Computed values

- CoNiCuAl3 (Amm2): HSE N(E) within ~0.2 eV of EF 0.319 states/eV per atom
- SnTe2 (R-3m), on the lattice of ZrTe2: rVV10 N(E) within ~0.2 eV of EF 0.804 states/eV per atom
- AlCuW (P3112, trigonal): mBEEF N(E) within ~0.2 eV of EF 0.573 states/eV per atom
- GaYZn (P63mc, hexagonal), at 4 GPa: HISS N(E) within ~0.2 eV of EF 0.098 states/eV per atom